Computed values

| Crystal | Symmetry | System | Method | Remark | Result |
|---|---|---|---|---|---|
| Al2TiCl8 | C2/c | - | r²SCAN+U+rVV10 | - | vib. free energy (50 K) 39 meV/atom; vib. free energy (100 K) 34 meV/atom; vib. free energy (200 K) 15 meV/atom; vib. free energy (298 K) -15 meV/atom; vib. free energy (600 K) -145 meV/atom; vib. free energy (1000 K) -377 meV/atom |
| hexagonal Nb₅Si₃B | P6₃/mcm | - | DFT-r2SCAN | - | ħω_ph at 50% of cumulative ρ(77 K) 20 meV |
| tetragonal MoIn₂O₆ | P4₂/mnm | - | DFT-r2SCAN | - | closest Mo–O contact distance 1.92 angstrom; closest In–O contact distance 2.13 angstrom |
| monoclinic ScCuSeS | C2/m | - | DFT-r2SCAN | - | vib. free energy (50 K) 33 meV/atom; vib. free energy (100 K) 30 meV/atom; vib. free energy (200 K) 12 meV/atom; vib. free energy (298 K) -16 meV/atom; vib. free energy (600 K) -145 meV/atom; vib. free energy (1000 K) -375 meV/atom |
| rhombohedral AgBa₂O₂F | R-3m | - | DFT-r2SCAN | - | rms displacement of F along c at 298 K 0.142 angstrom; √⟨u_⊥c²⟩ of F at 298 K 0.176 angstrom |
| pekovite (SrSi₂B₂O₈) | - | electrons in the conduction band | r²SCAN + spin-orbit coupling | - | thermoelectric power at 600 K and a carrier density of 1e+18 cm⁻³ -500 uV/K; thermoelectric power at 600 K and a carrier density of 1e+19 cm⁻³ -304 uV/K; thermoelectric power at 600 K and a carrier density of 1e+20 cm⁻³ -129 uV/K |
| orthorhombic Ni₄LaSi | Cmmm | - | DFT-r2SCAN | - | ρ (I ∥ a) at room temperature 36 μΩ-cm; 300 K resistivity in the b direction 21 μΩ-cm; electrical resistivity along the c axis at room temperature 27 μΩ-cm |
| LaNbO4 | I41/a | at 600 K | DFT-r2SCAN | - | intragrain lattice thermal conductivity along a for a grain size of 100 nm 1.9 W/m·K; κ_L ∥ b (within one 100 nm grain) 1.9 W/m·K; phonon thermal conductivity in the c direction inside one 100 nm grain 1.6 W/m·K |
| monoclinic HfAg₃F₇ | Cm | electrons in the conduction band | HSE06 + spin-orbit coupling | - | thermoelectric power at 600 K and a carrier density of 1e+18 cm⁻³ -531 uV/K; thermoelectric power at 600 K and a carrier density of 1e+19 cm⁻³ -334 uV/K; thermoelectric power at 600 K and a carrier density of 1e+20 cm⁻³ -153 uV/K; thermoelectric power at 600 K and a carrier density of 1e+21 cm⁻³ -42 uV/K |
| orthorhombic Y₃Lu₅O₁₂ | I2₁2₁2₁ | - | DFT-r2SCAN | - | vib. free energy (50 K) 58 meV/atom; vib. free energy (100 K) 57 meV/atom; vib. free energy (200 K) 47 meV/atom; vib. free energy (298 K) 29 meV/atom; vib. free energy (600 K) -64 meV/atom; vib. free energy (1000 K) -244 meV/atom |
| Mg2Al2S5 | P-3m1 | at 600 K | r²SCAN+rVV10 | - | ω at 50% κ_ph accumulation 94 cm⁻¹; ω at 90% κ_ph accumulation 188 cm⁻¹ |
| orthorhombic NiNa₂O₂ | Cmc2₁ | - | r²SCAN+U | signs depend on the cell's orientation | piezoelectric charge coefficient d15 -23.4 pC/N; piezoelectric charge coefficient d24 -1.6 pC/N; piezoelectric charge coefficient d31 -0.2 pC/N; piezoelectric charge coefficient d32 6.8 pC/N; piezoelectric charge coefficient d33 -5.8 pC/N |